DFT results

In6PAs3Sb2 [P3m1], neutral P-on-As antisite (site 3 of 3), 36-atom cell, from the pure elements | MACE-MPA-0 (machine-learned potential) | defect formation energy: 0.1 eV